First-principles data

| Formula | Space group | Case | Theory | Remark | Result |
|---|---|---|---|---|---|
| trigonal Sn4CuAuNi2 | P-3m1 | - | WC | - | density of states within about 0.2 eV of the Fermi level 0.436 states/eV per atom |
| (010) monoclinic In4PAs3 surface | Cm | 10.7 Å thin film | PBEsol | - | computed smallest direct gap 0.745 eV |
| ScIrCoIn | F-43m | neutral In-on-Sc antisite, 32-atom cell | r2SCAN | - | mean outward shift of the defect site's first shell of neighbours -0.018 Å; largest shift of a host atom 0.025 Å |
| rhombohedral Ni3IrSc2 | R-3m | - | r2SCAN | - | lattice constant a 4.835 Å; lattice constant c 12.59 Å; density 8.952 g/cm³; mean distance to the nearest neighbour 2.578 Å; mean distance from Ni to its 6 nearest neighbours 2.452 Å |
| Zr3Nb3C2N4 | P4mm | - | r2SCAN | - | density of states within about 0.4 eV of the Fermi level 0.345 states/eV per atom |
| cubic AgCoMo6 | Pm-3 | In replacing Ag, on 1 of 4 sublattice sites | PBEsol | - | substitution energy -0.6 eV |
| (010) monoclinic Zn2Ag2TeO6 surface | C2/m | 9.2 Å thin film | HSE06 | - | computed smallest direct gap 2.511 eV |
| hexagonal SnAu2Ba2As | P-6m2 | neutral vacant As site, 24-atom supercell, elemental reference states | r2SCAN | doubtful | formation energy 2.1 eV |
| UAl3 | Pm-3m | - | PBEsol | not the ground state; doubtful | mean Fermi velocity 1.925 10⁵ m/s |
| Mg2LaPd2 | I4/mmm | (100) surface, 8.2 Å film | r2SCAN+SOC | doubtful: it includes the strain energy of another functional's geometry | surface energy 1.0 J/m² |
| Zr2AgAl2 | P4/mbm | neutral Ag-on-Al antisite, 40-atom cell | v2-sregTM | - | density of states within about 0.4 eV of the Fermi level 0.526 states/eV per atom |
| monoclinic NbAlO4 | - | Hf replacing Nb, on 1 of 6 sublattice sites | r2SCAN | - | net spin moment of the cell 1 μB; largest spin moment on one atom 0.624 μB |
| Au6AgSn5 | Pm | - | r2SCAN | - | density of states within about 0.4 eV of the Fermi level 0.355 states/eV per atom |
| Ta3MoN4 | P2/m | B substituting for N (next to 1 Mo and 5 Ta), 1 in 16 | PBEsol | - | substitution energy 2.0 eV |
| tetragonal Sn2Pb2Te3S | P4/mmm | - | r2SCAN | - | density 6.944 g/cm³; mean distance to the nearest neighbour 3.162 Å; lattice constant a 6.351 Å; lattice constant c 6.324 Å; mean distance from S to its 6 nearest neighbours 3.171 Å; mean distance from Te to its 6 nearest neighbours 3.171 Å |
| orthorhombic GaTi3C | Cmcm | - | SevenNet-l3i5 (machine-learned potential) | - | volume 14 Å³ per atom |